compound & symmetry & theory & energy separation ΔE to the next valence band [eV] \\
\hline
TbRhO3 & Pnma & r²SCAN & 0.00 \\
CsYbBr$_{3}$ & #221 & r2SCAN+rVV10 & 0.00 \\
C10H12N2 & Cc & r2SCAN+rVV10 & 0.00 \\
CsTlHgCl$_{4}$ & #11 & r2SCAN+rVV10 & 0.00 \\